Task: estimate the r2SCAN+rVV10 result for Cs2SrU3S8 in R3m, rhombohedral.
Answer: abs(m_spin) on U (SOC) 1.79 Bohr magnetons and total spin mag. moment incl. SO coupling 5.66 μB per formula unit

Task: estimate the r²SCAN result for RhPt9Zn2 in P4/mmm, tetragonal.
Answer: abs(m_spin) on Rh (SOC) 0.73 Bohr magnetons

Task: estimate the r²SCAN result for Ni4Rh7Ir in P-1, triclinic.
Answer: abs(m_spin) on Ni (SOC) 0.87 Bohr magnetons, abs(m_spin) on Ir (SOC) 0.24 Bohr magnetons and total spin mag. moment incl. SO coupling 6.63 μB per formula unit

Q: What does r2SCAN+rVV10 give for Cs3TaCl7 in P4/mbm, tetragonal?
A: The abs(m_spin) on Ta (SOC) is 0.51 Bohr magnetons and the total spin mag. moment incl. SO coupling is 0.95 μB per formula unit.

Q: What does r²SCAN give for GdThB8 in Cmmm, orthorhombic?
A: The abs(m_spin) on Gd (SOC) is 6.95 Bohr magnetons.

Q: What does r²SCAN give for Ac3RuO8 in C2/m, monoclinic?
A: The abs(m_spin) on Ru (SOC) is 0.47 Bohr magnetons.

Q: What does r²SCAN give for MgCr2Pt9 in P4/mmm, tetragonal?
A: The abs(m_spin) on Cr (SOC) is 3.11 Bohr magnetons.

Task: estimate the r²SCAN result for Li5OsO5 in C2/m.
Answer: abs(m_spin) on Os (SOC) 1.18 Bohr magnetons

Q: What does r2SCAN+rVV10 give for NpI2Cl3 in Imm2, orthorhombic?
A: The abs(m_spin) on Np (SOC) is 2.24 Bohr magnetons and the abs(m_spin) on I (SOC) is 0.12 Bohr magnetons.

Task: estimate the r2SCAN+rVV10 result for Tl2LaPuS4 in P2/m, monoclinic.
Answer: abs(m_spin) on Pu (SOC) 4.53 Bohr magnetons

Task: estimate the r2SCAN+U result for Ba3Co3(TeO6)(PO4)2 in P321, trigonal.
Answer: abs(m_spin) on Co (SOC) 2.49 Bohr magnetons

Q: What does r²SCAN give for K2TeF7 in C2/c, monoclinic?
A: The abs(m_spin) on Te (SOC) is 0.15 Bohr magnetons.

Q: What does r2SCAN+U+rVV10 give for RaCoCl4 in I41/amd, tetragonal?
A: The abs(m_spin) on Co (SOC) is 2.59 Bohr magnetons.

Q: What does r2SCAN+rVV10 give for VTeI in P21/m, monoclinic?
A: The abs(m_spin) on V (SOC) is 2.05 Bohr magnetons, the abs(m_spin) on Te (SOC) is 0.16 Bohr magnetons and the total spin mag. moment incl. SO coupling is 2.01 μB per formula unit.

Task: estimate the r2SCAN+rVV10 result for GdRhI in P-3m1, trigonal.
Answer: abs(m_spin) on Gd (SOC) 7.03 Bohr magnetons

Task: estimate the r2SCAN+U+rVV10 result for Sr2PbMnCl8 in P2/m, monoclinic.
Answer: abs(m_spin) on Mn (SOC) 4.53 Bohr magnetons

Task: estimate the r²SCAN result for CrCo2Pt3 in Cmmm, orthorhombic.
Answer: abs(m_spin) on Co (SOC) 2.17 Bohr magnetons, abs(m_spin) on Pt (SOC) 0.22 Bohr magnetons and total spin mag. moment incl. SO coupling 4.65 μB per formula unit

Q: What does r2SCAN+U give for Sr3CoTaO7 in Fmm2?
A: The abs(m_spin) on Co (SOC) is 2.91 Bohr magnetons.

Task: estimate the r2SCAN+rVV10 result for Tl4La3CeS8 in R-3m, rhombohedral.
Answer: abs(m_spin) on Ce (SOC) 0.98 Bohr magnetons and total spin mag. moment incl. SO coupling 0.99 μB per formula unit

Q: What does r2SCAN+U give for KCaNpBr6 in P-31c, trigonal?
A: The abs(m_spin) on Np (SOC) is 3.65 Bohr magnetons and the total spin mag. moment incl. SO coupling is 3.88 μB per formula unit.

Q: What does r²SCAN give for Sc4Pt in I4/m?
A: The abs(m_spin) on Sc (SOC) is 0.20 Bohr magnetons.

Q: What does r2SCAN+rVV10 give for CePdI6 in P-31m, trigonal?
A: The abs(m_spin) on Ce (SOC) is 0.23 Bohr magnetons and the abs(m_spin) on Pd (SOC) is 0.82 Bohr magnetons.

Task: estimate the r2SCAN+rVV10 result for Nb4WSe10 in R3m, rhombohedral.
Answer: abs(m_spin) on Nb (SOC) 0.53 Bohr magnetons and total spin mag. moment incl. SO coupling 3.55 μB per formula unit

Q: What does r²SCAN give for CuMgPu2O8 in Cmmm?
A: The abs(m_spin) on Cu (SOC) is 0.68 Bohr magnetons, the abs(m_spin) on Pu (SOC) is 1.75 Bohr magnetons, the abs(m_spin) on O (SOC) is 0.12 Bohr magnetons and the total spin mag. moment incl. SO coupling is 2.77 μB per formula unit.

Task: estimate the r2SCAN+U+rVV10 result for Rb2NaMnI6 in R-3m, rhombohedral.
Answer: abs(m_spin) on Mn (SOC) 4.42 Bohr magnetons

Task: estimate the r²SCAN result for SrFe2Sn2 in Pmmn, orthorhombic.
Answer: abs(m_spin) on Fe (SOC) 2.98 Bohr magnetons

Q: What does r2SCAN+U give for Na2NpGeO6 in P42/m, tetragonal?
A: The abs(m_spin) on Np (SOC) is 0.77 Bohr magnetons and the total spin mag. moment incl. SO coupling is 0.93 μB per formula unit.

Q: What does r²SCAN give for Ni4Rh3Ir in C2/m, monoclinic?
A: The abs(m_spin) on Ni (SOC) is 0.94 Bohr magnetons, the abs(m_spin) on Rh (SOC) is 0.85 Bohr magnetons, the abs(m_spin) on Ir (SOC) is 0.71 Bohr magnetons and the total spin mag. moment incl. SO coupling is 6.70 μB per formula unit.

Q: What does r2SCAN+rVV10 give for Fr2AuCl4 in P4/mmm?
A: The abs(m_spin) on Au (SOC) is 0.43 Bohr magnetons.

Task: estimate the r2SCAN+rVV10 result for CsPdI2Br6 in C2.
Answer: abs(m_spin) on Pd (SOC) 0.46 Bohr magnetons

Task: estimate the r²SCAN result for TiNbRhAu in P4mm, tetragonal.
Answer: abs(m_spin) on Ti (SOC) 0.47 Bohr magnetons and total spin mag. moment incl. SO coupling 0.60 μB per formula unit

Task: estimate the r²SCAN result for Ti3PdPt2 in Cmmm, orthorhombic.
Answer: abs(m_spin) on Ti (SOC) 0.62 Bohr magnetons